Relaxed structures from a DFT study of Si on Ga's site at the Ga core of the 90° Shockley partial in GaP (F-43m)

They can include metastable forms and reference structures, such as a clean host or a free molecule. Learned potentials proposed many of the starting structures, and made any amorphous part.

The defect in the dipole's cell (Ga287P288Si, charge +1), relaxed in r2SCAN:
576
Lattice="18.8726 -18.9398 0.0166 21.1277 18.9398 -0.0294 0 0 15.4207" pbc="T T T"
Ga 21.845 -15.376 0.012
P 15.07 -13.009 0.01
P 21.749 -13.015 0.008
Ga 17.305 -12.219 0.011
P 10.556 -9.86 0.019
P 17.275 -9.853 0.007
Ga 19.508 -9.07 0.006
P 19.544 -6.705 0.006
P 26.159 -6.723 0.002
Ga 28.375 -5.967 0.021
Ga 8.287 -5.892 0.011
Ga 21.775 -5.917 0.003
P 21.897 -3.551 0
P 28.438 -3.599 0.016
P 34.832 -3.647 -0.008
P 8.245 -3.5 0.001
Ga 3.658 -2.75 0.011
Ga 17.508 -2.748 -0.001
P 17.841 -0.401 0
Ga 1.045 0.402 0.014
P 34.078 2.715 0.003
P 20.342 2.764 -0.004
P 13.819 2.899 -0.006
Ga 16.014 3.614 0.001
Ga 22.583 3.566 -0.007
Ga 36.304 3.567 -0.013
P 22.688 5.927 -0.002
P 29.431 5.864 0.033
P 16.077 5.953 0.007
Ga 18.283 6.725 -0.001
Ga 24.928 6.709 0.002
Ga 31.676 6.684 -0.001
P 11.669 9.046 -0.009
P 18.298 9.076 0.003
P 24.962 9.079 -0.002
Ga 13.877 9.809 0.027
Ga 20.507 9.87 -0.006
Ga 27.199 9.872 0.008
P 20.466 12.231 -0.01
P 27.176 12.251 -0.009
Ga 16.047 12.943 -0.006
Ga 22.68 13.022 -0.014
P 22.571 15.383 -0.024
Ga 18.122 16.151 -0.022
P 3.297 -0.399 0.068
Ga 7.59 0.37 0.055
Ga 29.416 3.473 0.088
P 13.851 12.156 0.069
Ga 30.658 -2.897 0.225
Ga 13.407 0.607 0.231
P 31.261 -0.602 0.75
Ga 11.198 0.571 1.312
P 33.327 -0.6 1.641
P 11.71 -3.392 1.724
P 10.552 2.811 1.824
P 16.321 -16.166 1.934
Ga 18.54 -15.367 1.939
P 18.427 -13.009 1.936
P 25.044 -12.99 1.912
Ga 13.912 -12.25 1.939
Ga 20.646 -12.224 1.934
P 13.908 -9.861 1.932
P 20.612 -9.863 1.932
P 27.219 -9.866 1.916
Ga 16.155 -9.067 1.936
Ga 22.828 -9.073 1.931
Ga 29.439 -9.145 1.929
P 29.43 -6.809 1.936
P 16.194 -6.692 1.94
P 22.857 -6.714 1.929
P 9.441 -6.64 1.943
Ga 18.445 -5.913 1.934
Ga 25.074 -5.942 1.927
Ga 11.684 -5.822 1.852
P 25.166 -3.579 1.922
P 4.843 -3.527 1.936
P 18.57 -3.547 1.938
Ga 33.749 -2.924 1.933
Ga 27.38 -2.826 1.937
Ga 14.141 -2.663 1.881
Ga 20.822 -2.748 1.925
P 27.708 -0.465 1.867
P 21.15 -0.394 1.907
Ga 23.414 0.406 1.857
Ga 37.75 0.414 1.892
P 4.073 2.765 1.921
P 17.05 2.768 1.928
P 23.701 2.759 1.91
Ga 32.837 3.434 1.931
Ga 25.98 3.523 1.918
Ga 6.246 3.603 1.89
Ga 19.265 3.562 1.927
Ga 12.715 3.668 1.901
P 32.792 5.839 1.919
P 19.365 5.922 1.927
P 26.056 5.897 1.924
P 12.763 5.994 1.927
Ga 8.37 6.735 1.875
Ga 14.98 6.715 1.935
Ga 21.584 6.72 1.926
P 21.617 9.083 1.924
P 28.332 9.066 1.937
Ga 17.188 9.844 1.932
Ga 23.842 9.876 1.924
P 17.149 12.198 1.931
P 23.815 12.243 1.917
Ga 19.345 13.003 1.919
Ga 26.043 13.047 1.923
P 19.234 15.363 1.905
Ga 21.426 16.171 1.902
P 21.103 18.532 1.904
Ga 9.436 -9.04 1.952
Ga 31.626 -6.06 2.04
Ga 7.069 -2.667 2
P 14.647 -0.361 1.977
Ga 4.441 0.412 1.978
Ga 16.852 0.408 1.952
Ga 28.31 6.672 1.964
P 14.985 9.057 1.95
P 6.739 -0.324 2.109
P 30.49 2.654 2.067
P 31.586 -3.72 2.173
Ga 29.859 0.363 2.378
P 11.326 -0.349 3.534
Ga 26.602 0.383 3.746
Ga 34.297 0.388 3.715
Ga 26.117 -9.117 3.849
Ga 12.787 -9.015 3.845
P 12.802 -6.609 3.821
Ga 24.118 -2.77 3.846
Ga 10.722 -2.624 3.766
P 24.395 -0.411 3.82
P 36.593 -0.412 3.759
Ga 1.069 0.407 3.839
P 34.049 2.738 3.837
P 13.747 2.769 3.816
P 7.283 2.888 3.842
Ga 22.595 3.559 3.843
Ga 36.298 3.556 3.825
Ga 9.48 3.652 3.772
P 22.698 5.925 3.848
P 9.47 5.99 3.795
Ga 24.937 6.714 3.849
P 24.976 9.09 3.848
P 20.458 12.219 3.845
P 27.216 12.29 3.847
Ga 22.671 13.013 3.842
P 22.559 15.373 3.828
Ga 18.123 16.171 3.824
P 19.648 -16.172 3.864
Ga 21.854 -15.375 3.869
P 15.066 -13.019 3.862
P 21.745 -13.02 3.862
Ga 17.302 -12.226 3.861
Ga 23.951 -12.233 3.855
P 10.557 -9.865 3.873
P 17.276 -9.86 3.86
P 23.909 -9.881 3.856
Ga 19.508 -9.075 3.859
P 26.116 -6.777 3.855
P 19.546 -6.712 3.857
Ga 28.336 -6.094 3.863
Ga 15.075 -5.866 3.859
Ga 21.773 -5.919 3.855
Ga 8.329 -5.778 3.879
P 28.328 -3.772 3.852
P 21.892 -3.557 3.851
P 34.839 -3.62 3.876
P 15.158 -3.494 3.862
P 8.351 -3.361 3.883
Ga 3.641 -2.76 3.86
Ga 17.466 -2.732 3.858
P 3.3 -0.403 3.862
P 17.833 -0.388 3.913
Ga 13.54 0.395 3.895
Ga 20.091 0.406 3.865
P 27.076 2.714 3.871
P 20.354 2.763 3.851
Ga 15.957 3.549 3.851
P 16.048 5.908 3.86
P 29.426 5.859 3.918
Ga 11.673 6.744 3.852
Ga 18.26 6.696 3.854
Ga 31.678 6.676 3.855
P 11.666 9.078 3.857
P 18.287 9.054 3.855
Ga 13.886 9.802 3.886
Ga 20.496 9.857 3.851
Ga 27.215 9.899 3.859
P 13.868 12.138 3.926
Ga 16.048 12.961 3.865
Ga 29.401 3.468 3.985
Ga 30.444 -2.926 4.103
Ga 7.734 0.587 4.11
P 29.877 -0.616 4.647
Ga 9.951 0.584 5.171
P 27.802 -0.608 5.513
P 33.42 -0.465 5.69
Ga 37.726 0.404 5.699
P 10.527 2.825 5.684
Ga 8.374 6.728 5.739
P 21.116 18.543 5.732
P 16.299 -16.173 5.785
Ga 18.526 -15.377 5.79
P 18.418 -13.015 5.792
P 25.041 -12.982 5.797
Ga 13.944 -12.206 5.787
Ga 20.64 -12.23 5.791
P 20.604 -9.869 5.789
P 27.222 -9.866 5.777
P 13.92 -9.829 5.773
Ga 16.165 -9.054 5.783
Ga 22.82 -9.082 5.783
Ga 29.436 -9.122 5.803
Ga 9.436 -9.033 5.8
P 29.43 -6.784 5.811
P 16.2 -6.687 5.776
P 22.843 -6.725 5.785
P 9.446 -6.636 5.798
Ga 25.061 -5.968 5.784
Ga 18.448 -5.911 5.782
Ga 11.7 -5.814 5.778
P 4.797 -3.555 5.783
P 18.571 -3.55 5.777
P 25.132 -3.613 5.783
P 11.754 -3.424 5.762
Ga 27.341 -2.918 5.763
Ga 20.823 -2.753 5.778
Ga 33.731 -2.832 5.789
Ga 7.008 -2.693 5.791
Ga 14.077 -2.67 5.821
P 21.158 -0.401 5.786
Ga 4.289 0.402 5.822
Ga 16.691 0.409 5.834
Ga 23.389 0.415 5.766
P 4.064 2.768 5.784
P 17.028 2.76 5.783
P 23.684 2.767 5.779
Ga 19.255 3.549 5.775
Ga 25.947 3.55 5.774
Ga 32.92 3.543 5.804
Ga 6.242 3.613 5.79
Ga 12.729 3.58 5.751
P 12.755 5.933 5.764
P 19.359 5.912 5.78
P 26.044 5.916 5.784
P 32.841 5.912 5.78
Ga 14.966 6.695 5.79
Ga 21.581 6.707 5.775
Ga 28.296 6.697 5.819
P 14.981 9.043 5.809
P 21.611 9.071 5.777
P 28.328 9.08 5.792
Ga 17.187 9.83 5.783
Ga 23.836 9.861 5.775
P 17.155 12.182 5.781
P 23.801 12.225 5.768
Ga 19.346 13.008 5.771
Ga 26.025 13.026 5.769
P 19.234 15.372 5.755
Ga 21.429 16.179 5.755
Ga 31.636 -6.047 5.866
P 31.604 -3.705 5.95
P 6.478 -0.38 5.858
P 14.395 -0.323 5.945
P 30.685 2.703 5.926
Ga 31.283 0.407 6.231
P 9.793 -0.373 7.372
Ga 10.395 -2.664 7.612
P 24.547 -0.41 7.632
Ga 26.852 0.386 7.583
Ga 34.534 0.374 7.571
Ga 9.496 3.628 7.627
P 19.639 -16.173 7.72
Ga 21.844 -15.376 7.723
P 15.068 -13.003 7.72
P 21.749 -13.014 7.719
Ga 17.303 -12.215 7.721
Ga 23.946 -12.192 7.713
P 10.557 -9.857 7.729
P 17.272 -9.848 7.717
P 23.922 -9.843 7.713
Ga 19.505 -9.068 7.717
Ga 26.139 -9.08 7.705
Ga 12.797 -9.045 7.708
P 12.836 -6.666 7.686
P 19.539 -6.703 7.716
P 26.159 -6.724 7.713
Ga 28.375 -5.967 7.732
Ga 8.257 -5.878 7.723
Ga 15.097 -5.895 7.71
Ga 21.77 -5.917 7.714
P 21.89 -3.55 7.711
P 28.438 -3.599 7.727
P 34.834 -3.646 7.702
P 8.172 -3.518 7.719
P 15.22 -3.536 7.705
Ga 3.648 -2.752 7.721
Ga 17.493 -2.751 7.711
Ga 24.124 -2.758 7.704
P 17.839 -0.404 7.711
P 36.739 -0.42 7.658
Ga 1.046 0.402 7.725
Ga 20.07 0.406 7.695
P 27.112 2.733 7.676
P 34.079 2.717 7.713
P 7.336 2.776 7.695
P 20.34 2.761 7.707
P 13.819 2.89 7.703
Ga 16.011 3.611 7.711
Ga 22.58 3.563 7.704
Ga 36.304 3.571 7.698
P 22.685 5.923 7.708
P 29.431 5.864 7.743
P 9.466 5.967 7.662
P 16.077 5.952 7.717
Ga 11.676 6.712 7.69
Ga 18.282 6.723 7.709
Ga 24.923 6.703 7.712
Ga 31.675 6.688 7.709
P 11.67 9.049 7.701
P 18.297 9.076 7.713
P 24.955 9.07 7.708
Ga 13.878 9.812 7.737
Ga 20.506 9.869 7.704
Ga 27.188 9.863 7.719
P 20.463 12.229 7.7
P 27.161 12.233 7.702
Ga 16.049 12.945 7.704
Ga 22.676 13.021 7.697
P 22.563 15.382 7.686
Ga 18.125 16.151 7.688
P 3.294 -0.399 7.777
Ga 7.592 0.397 7.759
Ga 29.415 3.474 7.798
P 13.852 12.158 7.779
Ga 30.658 -2.896 7.935
Ga 13.397 0.593 7.941
P 31.261 -0.602 8.46
Ga 11.171 0.589 8.99
P 33.328 -0.6 9.351
P 11.766 -3.427 9.507
P 10.559 2.828 9.536
P 16.321 -16.165 9.644
Ga 18.54 -15.366 9.649
P 18.426 -13.008 9.646
P 25.043 -12.986 9.627
Ga 20.646 -12.223 9.645
P 13.904 -9.854 9.646
P 20.611 -9.862 9.641
P 27.221 -9.869 9.629
Ga 16.152 -9.063 9.649
Ga 22.827 -9.073 9.642
Ga 29.44 -9.144 9.64
P 29.431 -6.809 9.647
P 22.855 -6.714 9.64
P 9.447 -6.632 9.643
Ga 18.439 -5.911 9.647
Ga 25.073 -5.943 9.637
Ga 11.703 -5.812 9.581
P 25.165 -3.579 9.632
Ga 33.75 -2.923 9.643
Ga 27.379 -2.827 9.647
Ga 14.119 -2.689 9.613
Ga 20.814 -2.748 9.637
P 27.707 -0.465 9.578
P 21.147 -0.395 9.617
Ga 23.412 0.405 9.568
Ga 37.751 0.415 9.603
P 4.072 2.764 9.632
P 17.047 2.763 9.638
P 23.7 2.758 9.621
Ga 32.837 3.435 9.641
Ga 25.979 3.522 9.629
Ga 6.242 3.608 9.6
Ga 19.262 3.559 9.637
Ga 12.72 3.674 9.607
P 32.792 5.841 9.628
P 19.363 5.919 9.637
P 26.055 5.896 9.634
P 12.767 5.998 9.636
Ga 8.372 6.731 9.589
Ga 14.983 6.718 9.644
Ga 21.582 6.717 9.636
P 21.613 9.08 9.635
P 28.333 9.065 9.646
Ga 17.189 9.846 9.642
Ga 23.838 9.873 9.634
P 17.149 12.199 9.642
P 23.808 12.239 9.628
Ga 19.346 13.003 9.63
Ga 26.035 13.044 9.63
P 19.234 15.363 9.617
Ga 21.426 16.171 9.615
P 21.105 18.532 9.616
Ga 13.91 -12.244 9.651
Ga 9.436 -9.03 9.659
P 16.188 -6.688 9.653
P 4.819 -3.53 9.654
P 18.56 -3.545 9.652
Ga 7.044 -2.682 9.674
P 14.643 -0.379 9.685
Ga 4.442 0.41 9.688
Ga 16.842 0.401 9.661
Ga 28.309 6.673 9.674
P 14.987 9.06 9.661
Ga 31.627 -6.059 9.75
P 6.73 -0.33 9.806
P 30.49 2.655 9.777
P 31.587 -3.72 9.883
Ga 29.859 0.364 10.088
P 11.331 -0.352 11.217
Ga 34.297 0.388 11.425
Ga 10.72 -2.625 11.47
P 24.395 -0.411 11.53
P 36.593 -0.413 11.47
Ga 26.602 0.382 11.456
P 34.049 2.738 11.547
P 13.748 2.769 11.523
P 7.287 2.882 11.549
Ga 9.488 3.642 11.487
Ga 36.297 3.556 11.535
P 9.473 5.982 11.511
P 22.557 15.373 11.545
Ga 18.122 16.171 11.536
P 19.648 -16.173 11.575
Ga 21.854 -15.376 11.578
P 15.066 -13.019 11.571
P 21.745 -13.021 11.573
Ga 17.302 -12.226 11.572
Ga 23.951 -12.234 11.568
P 10.557 -9.866 11.58
P 17.276 -9.861 11.57
P 23.909 -9.881 11.568
Ga 19.508 -9.075 11.569
Ga 26.117 -9.118 11.559
Ga 12.787 -9.017 11.569
P 26.117 -6.778 11.565
P 19.545 -6.712 11.567
P 12.802 -6.612 11.552
Ga 28.336 -6.094 11.573
Ga 15.075 -5.867 11.58
Ga 21.772 -5.919 11.565
Ga 8.329 -5.779 11.571
P 28.328 -3.772 11.562
P 21.891 -3.557 11.56
P 34.839 -3.621 11.587
P 15.155 -3.496 11.594
P 8.349 -3.362 11.568
Ga 3.638 -2.761 11.575
Ga 24.118 -2.769 11.556
Ga 17.464 -2.732 11.581
P 3.301 -0.404 11.575
P 17.832 -0.387 11.624
Ga 1.07 0.406 11.552
Ga 13.539 0.396 11.591
Ga 20.09 0.406 11.576
P 27.076 2.714 11.581
P 20.353 2.762 11.561
Ga 15.958 3.549 11.559
Ga 22.594 3.559 11.553
P 16.048 5.908 11.57
P 22.698 5.925 11.558
P 29.426 5.858 11.628
Ga 11.674 6.742 11.561
Ga 18.261 6.696 11.564
Ga 24.937 6.714 11.559
Ga 31.678 6.675 11.564
P 11.665 9.076 11.568
P 18.286 9.054 11.566
P 24.976 9.089 11.557
Ga 13.886 9.801 11.596
Ga 20.496 9.857 11.562
Ga 27.215 9.898 11.565
P 13.868 12.138 11.636
P 20.458 12.218 11.557
P 27.215 12.289 11.552
Ga 16.048 12.96 11.576
Ga 22.67 13.013 11.553
Ga 29.401 3.468 11.695
Ga 30.444 -2.926 11.813
Ga 7.718 0.577 11.803
P 29.877 -0.617 12.357
Ga 9.948 0.559 12.84
P 27.802 -0.608 13.223
P 33.419 -0.466 13.4
Ga 37.725 0.403 13.409
P 10.528 2.794 13.404
Ga 8.375 6.726 13.45
P 21.115 18.542 13.443
P 16.3 -16.174 13.494
Ga 18.526 -15.378 13.5
P 18.418 -13.017 13.502
P 25.043 -12.99 13.509
Ga 13.945 -12.212 13.499
Ga 20.639 -12.231 13.501
P 20.605 -9.87 13.499
P 27.222 -9.869 13.487
P 13.924 -9.836 13.488
Ga 16.168 -9.059 13.496
Ga 22.82 -9.082 13.493
Ga 29.435 -9.124 13.514
Ga 9.436 -9.046 13.507
P 29.429 -6.786 13.522
P 16.205 -6.692 13.49
P 22.845 -6.725 13.495
P 9.441 -6.646 13.498
Ga 25.062 -5.967 13.493
Ga 18.453 -5.913 13.494
Ga 11.684 -5.831 13.506
P 4.816 -3.554 13.5
P 18.58 -3.552 13.489
P 25.133 -3.613 13.492
P 11.698 -3.4 13.54
Ga 27.342 -2.918 13.472
Ga 20.83 -2.752 13.49
Ga 33.73 -2.833 13.499
Ga 7.029 -2.686 13.464
P 21.16 -0.4 13.496
Ga 4.288 0.402 13.534
Ga 16.696 0.414 13.543
Ga 23.39 0.416 13.476
P 4.067 2.767 13.495
P 17.029 2.764 13.493
P 23.684 2.768 13.489
Ga 32.919 3.542 13.514
Ga 6.249 3.602 13.5
Ga 12.728 3.573 13.459
Ga 19.258 3.551 13.486
Ga 25.948 3.55 13.484
P 12.752 5.927 13.474
P 19.36 5.914 13.491
P 26.045 5.917 13.494
P 32.841 5.91 13.49
Ga 14.964 6.692 13.499
Ga 21.583 6.709 13.486
Ga 28.296 6.696 13.529
P 14.979 9.04 13.519
P 21.614 9.073 13.487
P 28.327 9.08 13.501
Ga 17.186 9.828 13.493
Ga 23.839 9.863 13.485
P 17.154 12.181 13.492
P 23.806 12.228 13.479
Ga 19.345 13.007 13.482
Ga 26.031 13.026 13.475
P 19.233 15.372 13.468
Ga 21.428 16.179 13.469
Ga 31.635 -6.048 13.576
Ga 14.091 -2.647 13.553
P 6.485 -0.384 13.568
P 30.685 2.702 13.636
P 31.603 -3.706 13.66
P 14.39 -0.306 13.653
Ga 31.282 0.406 13.941
P 9.836 -0.45 15.087
Si 10.385 -2.665 15.319
P 24.549 -0.409 15.342
Ga 26.854 0.386 15.293
Ga 34.533 0.373 15.281
Ga 9.5 3.622 15.337
P 19.64 -16.174 15.43
Ga 23.947 -12.194 15.422
P 23.922 -9.844 15.422
Ga 12.799 -9.055 15.42
Ga 26.138 -9.078 15.413
P 12.84 -6.67 15.397
Ga 15.103 -5.902 15.421
P 15.229 -3.539 15.414
Ga 24.128 -2.757 15.414
P 36.737 -0.42 15.369
Ga 20.075 0.408 15.405
P 27.113 2.733 15.386
P 7.346 2.757 15.405
P 9.466 5.961 15.372
Ga 11.676 6.708 15.4
